| Formula | Space group | Functional | Remark | Result |
|---|---|---|---|---|
| RaAgSF | P4/nmm, No. 129 | SCAN | - | calculated bandgap energy 1.6 eV |
| Li₂HfI₆ | R-3, No. 148 | PBEsol | doubtful: it includes the strain energy of another functional's geometry | formation energy from the elements -1.3 eV atom⁻¹ |
| MgSc₂N | R-3m, No. 166 | HSE06 | - | average volume per atom 18 Å³ per atom |
| Cd₃In₂GaBi₃S₃ | Cm, No. 8 | BEEF-vdW | - | average DOS within approximately ±0.4 eV of the Fermi level 0.091 states/eV per atom |